Calculated properties

crystal	system	functional	remark	result
hydrogen-terminated silicon (111) with one Si-H bond per top-layer atom	etch step (*Si)SiH2(OH) + H2O(g) → *SiH + SiH2(OH)2(g) (H2O breaking the last Si-Si back bond), 1.15 nm² supercell	RPBE//r²SCAN+rVV10	r2SCAN+rVV10 missed its lab check on barriers	activation barrier (from the adsorbed state) 1.45 eV; transition-state energy (relative to the separated reactants) 1.31 eV; reverse barrier (from the adsorbed products) 2.06 eV
amorphous SiO2	reaction Si-O + NH3 → Si-NH2 + H-O of one molecule with one Si-O bond, at one 1.63 Å bond picked as typical, with the attacked Si bonded to 4 O, and the leaving O to 2 Si at an angle of 125° to the bond, in the product	r²SCAN+rVV10	a learned potential made the glass; other bonds change too	distance from the attacked Si to the leaving O 2.69 Å; distance from the attacked Si to the molecule's N 1.77 Å; distance from the molecule's N to the transferred H 3.21 Å; distance from the leaving O to the transferred H 0.97 Å
the gas-phase reaction Mo(N(CH3)2)4 + cyclo[CH2SiH2CH2SiH2] → Mo(CH2SiH2CH2SiH2N(CH3)2)(N(CH3)2)3	second reactant: a molecular model of a carbosilane ring of two Si; surface modeled: a low-k organosilicate	ωB97X-D3(BJ)	-	Mo-N distance (broken bond, in the product) 5.29 Å; Mo-N Mayer bond order (broken bond, in the product) 0.00; Mo-C distance (new bond in the product) 2.12 Å; Mo-C Mayer bond order (new bond in the product) 0.98; Si-N distance (new bond in the product) 1.73 Å; Si-N Mayer bond order (new bond in the product) 1.06
bcc Ta	Sc on a lattice site	RPBE	the same calculation in PBEsol missed its lab check	relaxation volume 3.8 Å³; slope of the formation energy with tensile biaxial strain in the (110) plane -44 meV/%; slope of the formation energy with tensile strain under uniaxial stress along [100] -11 meV/%
2H-Se2W	Bi-for-W substitution, under the most favourable growth conditions for the dopant, Δμ_Bi = -1.09 eV and Δμ_W = -1.83 eV relative to the elemental phases	r²SCAN+rVV10 with HSE06 band edges	a lower state may be missing; not checked against measurements	formation energy with Fermi level at valence band top (charge 0) 4.25 eV; formation energy with Fermi level at valence band top (charge -1) 4.79 eV; formation energy with Fermi level in mid gap 4.04 eV
non-crystalline In–Ga–Zn oxide with [In]:[Ga]:[Zn] = 2:1:2	Ga atom (bonded to 5 O; 3.41 Å from the defect) at interstitial H (charge -1; as H on metal; nearest metals Zn at 1.8 Å, In at 1.9 Å, Zn at 2.4 Å, In at 3.3 Å and Zn at 3.4 Å)	r2SCAN	not checked against measurements; a learned potential made the glass; usually not the lowest form at this charge; without the cell's charged background, about 0.2 eV higher per unit of positive charge; with the core hole its sign may differ	initial-state Ga 1s binding-energy shift (relative to its element's mean in the defect-free film) -0.45 eV; initial-state Ga 1s binding-energy shift (relative to the same atom without the defect) -0.20 eV
conversion of MoO2(NH2)Br* and H* to MoO2(NH2)* and HBr* on the mixed Mo–N termination of β-Mo2N(001)	-	harmonic transition-state theory on RPBE//rev-vdW-DF2	the program warned about an electronic state; probably too high; no saddle, and the path may rise further	log10 of the forward rate constant in s⁻¹ (200 °C, per site at unit coverages) -9.8; log10 of the forward rate constant in s⁻¹ (300 °C, per site at unit coverages) -5.5; log10 of the forward rate constant in s⁻¹ (400 °C, per site at unit coverages) -2.5
Hf0.5Zr0.5O2:Fe (Pca2₁, 6.25% cation-site substitution, 1.56% of O sites vacant for charge balance)	zero pressure, single Hf15Zr15Fe2O63 SQS realization, lowest switching path found with all atoms free to move independently, 32 f.u.	r2SCAN	not checked against measurements	switching barrier 38.4 meV per formula unit